First-principles data

HfO2(001) (monoclinic, clean surface), surface Hf atom (bonded to 6 O; 0.9 Å below the adsorbate-free surface's top heavy atom) beside reacted SiH3(NiPr2) (split into C6H16NSi (on Hf and O) and H (on Hf)), θ = 0.95 nm⁻² | r²SCAN ΔSCF on r²SCAN+rVV10 geometries (remark: its lab check passed, but had no case like this; the surface is metastable, as it has a lower form; its calibration, in a metal, may not carry over; other products may be lower; less sure for a transition metal in a compound) | binding energy E_b of the hafnium 4f7/2 level with respect to the vacuum level of the surface without adsorbates (calibrated to one measured line) 22.06 eV